Formula & Symmetry & Theory & Formation energy per atom [eV per atom] \\
\hline
Ag3AsSe4 & #215 & SCAN+rVV10 & 0.0 \\
MgHgZn2Se4 & #121 & PBEsol & -0.7 \\
TaNbCu3Ti3 & P4mm & r2SCAN & 0.1 \\
As5P3 & #1 & rVV10 & 0.1 \\
PbCdSn2Te2Se2 & Pmmm & r2SCAN & -0.4 \\
BePbSb2 & #122 & vdW-DF3-opt1 & 0.1 \\
BaIr2Ni & #166 & HSE06 & -0.1 \\
Ba3SeTe2 & #164 & r2SCAN & -2.2 \\
Ca2HFCl2 & #115 & HSE06 & -2.4 \\
Ag2CuSbSe4 & #121 & PBEsol & -0.1 \\
SrZnCuGe2 & #119 & revTPSS & -0.4 \\
Ag2ZnSiS4 & #82 & PET-OMat-S (machine-learned potential) & -0.5 \\
MgRh2B2 & #139 & LDA & -0.5 \\
YC6 & R-3m & HSE06 & -0.1 \\
B82-Zr2Al & P63/mmc & PET-MAD-S 1.6 (machine-learned potential) & -0.4 \\
WNi3 & #194 & SevenNet-l3i5 (machine-learned potential) & -0.1 \\
LiAg4Br5 & #87 & vdW-DF-cx & -0.8 \\
MgCd4Se2Te3 & #119 & HSE06 & -0.8 \\
TaRu2Pt & #119 & LDA & -0.4 \\
CsTbS2 & #194 & r2SCAN & -2.2 \\
AgCuCdSnS4 & #82 & PET-MAD-S 1.6+D3(BJ) (machine-learned potential) & -0.5 \\
IrNiCu & I4mm & LDA & 0.1 \\
Ge3S2Se2Te2 & #156 & r2SCAN+rVV10 & -0.1 \\
InBPAs & #25 & r2SCAN & 0.0 \\